We ran PBEsol on trigonal S3 Se1 Zn4 (P3m1, No. 156) and found that its a-axis lattice constant is 3.835 Å, its lattice parameter c is 12.57 Å, its mass density is 4.531 g/cm³ and its average nearest-neighbour interatomic distance is 2.334 Å.
When rhombohedral In1 O3 Sc1 (R3c, No. 161) is calculated with PBEsol, the cell volume per atom is 12.1 Å3/atom.
When a two-dimensional (2D) nanosheet of Cl1 N1 Zn2 is calculated with PW91 (remark: doubtful), the electron affinity χ is 3.54 eV.
We ran PBE on AlVSe4 (I-4) (remark: doubtful: it includes the strain energy of another functional's geometry) and found that its formation energy per atom is -0.57 eV atom⁻¹.
When monoclinic Mo1 Ta1 W2 (P2/m, No. 10) is calculated with r2SCAN+SOC, the N(E) within ~0.2 eV of E_F is 0.344 states/eV per atom and the average v_F is 7.479 10⁵ m/s.
We ran PBE+U on cubic Cr3 Mn4 O12 Pb1 (Im-3, No. 204) and found that its largest local spin magnetic moment μ_spin is 3.870 μB.
When MgCdTe2 (P-4m2) (-2.4% uniaxial strain along [001]) is calculated with PBE, the cell volume per atom is 35.1 Å3/atom.
When Hf3SnO8 (I-42m) is calculated with PBEsol, the frequency of the lowest Γ-point optical mode (negative values denote imaginary frequencies) is 52.06 1/cm, the orientationally averaged electronic relative permittivity ε_r,∞ is 5.097, the isotropically averaged refractive index n(λ → ∞) is 2.258 and the refractive index difference n_e − n_o is -0.097.
We ran r2SCAN on a two-dimensional (2D) nanosheet of Cl6 Cr1 V1 (biaxial strain ε_∥ = +3%) and found that its vacuum work function is 6.36 eV.
When tetragonal Au1 La2 Mn3 Si4 (P-4m2, No. 115) is calculated with SevenNet-0 (machine-learned potential), the cell volume per atom is 17.9 Å3/atom.
When tetragonal Co1 Ni1 Sn2 (P4/mmm, No. 123) is calculated with PET-OMat-S (machine-learned potential), the G_VRH is 8.04 GPa, the Young's modulus (Voigt–Reuss–Hill average) is 23.51 GPa, the elastic stiffness c11 is 123.9 GPa, the elastic stiffness c12 is 90.91 GPa, the elastic stiffness c13 is 97.39 GPa and the elastic stiffness c33 is 124.5 GPa.
We ran PET-MAD-S 1.6 (machine-learned potential) on BaSrSi4 (P2/m) (+1.5% biaxial strain in the (010) plane) and found that its E(ε) − E(0) is 3.235 meV atom⁻¹ and its average in-plane stress (tensile positive) is 1.392 GPa.